Computed values

1. ordered AlP0.4As0.2Sb0.4 in No. 119: DFT (r2SCAN) volume 24.3 Å³/atom
2. MnCoPtNi in No. 47, biaxially strained by -1.5% in the (001) plane: hybrid DFT (HSE06) volume 13.5 Å³/atom